HSE06 ΔSCF on r2SCAN geometries predicts that an O atom (neighbours Zn at 1.92 Å (which has 5 O), Zn at 2.04 Å (4 O), In at 2.17 Å (5 O), In at 2.18 Å (6 O); 2.52 Å from the defect) at interstitial H (charge -1; as H on metal; nearest metals In at 1.9 Å, In at 2.1 Å, Ga at 2.2 Å, Zn at 3.0 Å and Zn at 3.1 Å) in amorphous mixed oxide of indium, gallium and zinc in the atomic proportions 5:1:3 (remark: not checked against measurements; a learned potential made the glass; usually not the lowest form at this charge; without the cell's charged background, about 0.2 eV higher per unit of positive charge) has an O 1s binding energy relative to the average for oxygen in the defect-free film of -0.12 eV.

r2SCAN ΔSCF on HSE06 geometries predicts that an O atom (bonded to 2 Si at 1.60 to 1.67 Å with an angle of 139°; 3.3 Å from the defect's centre; 0.8 Å into the amorphous SiO2 from the Si/SiO2 interface at the channel's lower face) at a Si dangling bond (backed by three Si) (charge -1; 0.3 Å into the Si from the Si/SiO2 interface at the channel's lower face) in a stack of Al2O3/SiO2/Si(001) (remark: atoms' shifts narrowly missed their lab check; one small model of the interface) has an O 1s core-level shift relative to the mean binding energy inside the defect-free amorphous SiO2 on the channel's upper face of -1.57 eV.

r2SCAN ΔSCF on HSE06 geometries gives an O atom (bonded to 1 Si at 1.59 Å and 1 Ga at 1.76 Å with an angle of 131°; 1.1 Å into the amorphous SiO2 from the interface) in a stack of amorphous SiO2 layer on beta-Ga2O3(010) (remark: atoms' shifts narrowly missed their lab check; one small model of the interface; includes this model's interface dipole) an O 1s core-level shift (CLS) referenced to the mean binding energy within the β-phase Ga2O3 of 0.08 eV.

PBEsol ΔSCF on HSE06 geometries gives an O atom (bonded to 3 Hf at 2.03 to 2.06 Å; 4.8 Å into the amorphous HfO2 from the SiO2/HfO2 interface nearest the channel's lower face) in a stack of HfO2/SiO2/Si(001) structure with nitridation of the SiO2 layer (remark: atoms' shifts narrowly missed their lab check; one small model of the interface; a final state kept from drawing electrons into an empty level; includes this model's interface dipole) a shift in oxygen 1s binding energy from the average for atoms inside the amorphous SiO2 layer atop the channel of -1.51 eV, an initial-state part of ΔE_B(O 1s) w.r.t. the mean E_B of interior sites in the amorphous SiO2 atop the channel of -0.39 eV and a screening term in ΔE_B(O 1s), with zero at the interior mean of the a-SiO2 film on the top surface of the channel of -1.12 eV.